DFT results

SiMe3Cl adsorbed on bare tetragonal W2N(001), of the β-Mo2N type, coverage 0.68 per nm², intact | rev-vdW-DF2 (remark: the surface is metastable, as it has a lower form; at best metastable, as a reacted form is lower in r2SCAN+rVV10) | shortest Cl-W bond length between adsorbate and surface: 2.61 Å